r2SCAN gives a substitutional cobalt impurity at the strontium site in cubic strontium titanate (Pm-3m) (remark: this charge state isn't settled) a Bader charge of the Co atom in charge state +2 of 1.62 e and a Bader charge of the Co atom in charge state +1 of 1.43 e.